[r²SCAN] lacunar spinel Mo4AlS8 (F-43m, cubic): computed energy band gap = 0.00 eV